Computed values

Crystal  Case  Theory  Remark  Electric field across the film thickness (negative when opposing the polarisation) [MV/cm]
a shorted capacitor of polar (Pca21) Hf0.5Zr0.5O2 (001) between W(110) electrodes  8 cation planes thick, ordered alloy, bcc W strained to fit the film, abrupt single-domain model, polarization counted from cubic fluorite  r2SCAN+rVV10  not checked against measurements  1.5
short-circuited Ru(0001)/Hf0.5Zr0.5O2(111)/Ru(0001) capacitor with a polar Pca2_1 film  6 cation layers, ordered alloy, hcp Ru strained to match the film, abrupt interfaces, single domain, P referenced to cubic fluorite, 1/4 extra O per outermost cation at the top interface, P pointing toward that interface  LDA on r2SCAN+rVV10 geometries  not checked against measurements  0.9